Simulation summary

LDA predicts that the Ti2ZnAl(110) surface (P4/mmm) (9.9 Å thick film) (remark: doubtful: it includes the strain energy of another functional's geometry) has a surface energy of 2.0 J/m².

r²SCAN gives Cu on the Pd site in PdSe2O5 (C2/c) (1 out of 4) a total magnetization of the cell of 1 μB and a highest spin moment of any atom of 0.664 μB.

GGA-PBEsol predicts that Bi substituting for Sn in Ba3MnSn2O9 (P-3m1) (1 in 4) has a total magnetization of the cell of 6.92 μB and a highest spin moment of any atom of 2.741 μB.

r2SCAN+D3(BJ) predicts that Bi7SbS12 (Pm) has a hole eff. mass (directional harmonic avg.) of 2.759 mₑ and an alloy formation enthalpy from the Pnma parent compounds Sb2S3 and Bi2S3 of 1.556 meV per atom.

GGA-PBEsol predicts that a neutral vacancy on the Pb sublattice in BaPb2S3 (P-3m1) (24-atom host supercell) has a calculated largest spacing between adjacent energy levels near the Fermi level of 1.023 eV and a calculated E_LUMO − E_HOMO of 0.157 eV.

r²SCAN gives In on the Sn site in SrSnF6 (Fm-3m) (1 out of 4) a total magnetization of the cell of 0.979 μB and a highest spin moment of any atom of 0.153 μB.

r²SCAN predicts that the (11-20) surface of Sr2RhZn (R3m) (8.6 Å film) (remark: doubtful) has a mean density of states in a window of roughly ±0.2 eV centred on EF of 0.575 states/eV per atom.

GGA-PBEsol predicts that a neutral vacancy on the In sublattice in ZnInF5 (C2/c) (28-atom host supercell) (remark: doubtful: the cell isn't fully relaxed) has a total magnetization of the cell of 3 μB and a highest spin moment of any atom of 0.389 μB.